Computed values

Within r²SCAN+rVV10, La$_{2}$N in P-3m1, No. 164 is found to have an energy of formation of -1.1 eV per atom.

La$_{3}$In$_{2}$Al in P-3m1, No. 164 was studied in optPBE-vdW, where its energy of formation equals -0.5 eV per atom.

Within r²SCAN+D3(BJ)-ATM+SOC, AlGa$_{3}$GeAs$_{2}$Se in Cm, No. 8 (remark: doubtful: it includes the strain energy of another functional's geometry) is found to have an energy of formation of -0.4 eV per atom.

Ga2AlP2As in Imm2 was studied in PET-OMat-S (machine-learned potential), where its energy of formation equals -0.4 eV per atom.

Mg$_{3}$SnSe$_{4}$ in P4/mmm, No. 123 was studied in LDA (remark: doubtful: it includes the strain energy of another functional's geometry), where its energy of formation equals -1.0 eV per atom.

Within PET-OMat-S (machine-learned potential), Pb2Ge7Si3 in P3m1 is found to have an energy of formation of 0.2 eV per atom.

Within r²SCAN-L, Y2O2Te in P-3m1 is found to have an energy of formation of -3.1 eV per atom.

Within MACE-MPA-0 (machine-learned potential), YMn2In in R3m is found to have an energy of formation of -0.1 eV per atom.

K$_{2}$HgSe in Fm-3m, No. 225 was studied in r²SCAN, where its energy of formation equals -0.9 eV per atom.

Within HSE, AgAuAl$_{2}$S$_{4}$ in I-4, No. 82 is found to have an energy of formation of -0.8 eV per atom.

Within r²SCAN, Cd2Mg2S3Se in R3m is found to have an energy of formation of -1.2 eV per atom.

Within SOGGA, MgScPdNi in F-43m is found to have an energy of formation of -0.5 eV per atom.

In$_{2}$Al$_{2}$PSb$_{2}$As in C2, No. 5 was studied in GGA-PBEsol, where its energy of formation equals -0.2 eV per atom.

Na$_{2}$ZrAs$_{2}$ in P-3m1, No. 164 was studied in GGA-PBEsol, where its energy of formation equals -0.6 eV per atom.

Within WC, HfAgGa in Amm2, No. 38 (remark: doubtful: it includes the strain energy of another functional's geometry) is found to have an energy of formation of -0.3 eV per atom.

Ti$_{2}$RuCu in P4/mmm, No. 123 was studied in SevenNet-0 (machine-learned potential), where its energy of formation equals -0.4 eV per atom.

Ga$_{3}$AlN$_{3}$P in R3m, No. 160 was studied in GGA-PBEsol, where its energy of formation equals -0.5 eV per atom.

Within PET-OMAD-S (machine-learned potential), In$_{3}$As$_{2}$N in I-4m2, No. 119 is found to have an energy of formation of 0.0 eV per atom.

Ta$_{6}$CN$_{2}$ in P312, No. 149 was studied in r²SCAN, where its energy of formation equals -0.9 eV per atom.

Bi4O4TeSe in Cmmm was studied in r²SCAN, where its energy of formation equals -1.0 eV per atom.

Within GGA-PBEsol, Ba4As2HBr in R-3m is found to have an energy of formation of -1.3 eV per atom.

Within GGA-PBEsol, PtSn$_{4}$ in Ccce, No. 68 is found to have an energy of formation of -0.3 eV per atom.

Within r²SCAN, SrIr2In2 in I4/mmm is found to have an energy of formation of -0.4 eV per atom.

La$_{2}$Pd$_{2}$GaAs in P-6m2, No. 187 was studied in vdW-DF3-opt2 (remark: doubtful: it includes the strain energy of another functional's geometry), where its energy of formation equals -1.0 eV per atom.